DFT results

Our DFT code (r²SCAN, Freysoldt) gives threefold-coordinated oxygen vacancy adjacent to two Sc atoms in 4 nm HfO2 on 4.2 nm SiO2 an Eb of 1.63 eV, a program/erase window of 2.71 V, a log10 of the retention time in seconds of 9.73 and a log10 of the erase time in seconds of -2.68.

CCSD(T) embedded in MP2 and periodic PBE-D3 gives the C2H4 adsorbate at the calcium center in the (001) surface of MgO strained by −2% an Eb of 0.340 eV.

PySCF (PBE0-D3 in an embedded cluster) predicts that the PH3 adsorbate at the zinc center in the (001) surface of MgO strained by −3% has an Eb of 0.202 eV.

VASP (PBE-D3) gives N2/NaF(001) (ε = −1%) an Eb of 0.0794 eV.